First-principles data

We ran DFT-r2SCAN on Ca2Zn3Ga4Sn (space group No. 115) and found that its ε2^inter(0.5 eV) is 33, its ε2^inter(0.75 eV) is 24, its ε2^inter(1 eV) is 19, its ε2^inter(1.25 eV) is 19, its ε2^inter(1.5 eV) is 26 and its ε2^inter(2 eV) is 27.
We ran r2SCAN+rVV10 on Sc3C2 (space group No. 166) (remark: elastically unstable) and found that its ρ is 3.17 g cm⁻³.
We ran r2SCAN+rVV10 on NpBr2Cl2 (space group Cmmm) and found that its V/N is 31.6 Å3/atom.
We ran r2SCAN + SOC on gallium telluride (space group No. 160) and found that its valence-band spin splitting is 0.00 meV, its valence-band spin-splitting constant is 0.09 eV Å, its conduction-band spin splitting is 23 meV and its spin-splitting coefficient αCB is 0.73 eV Å.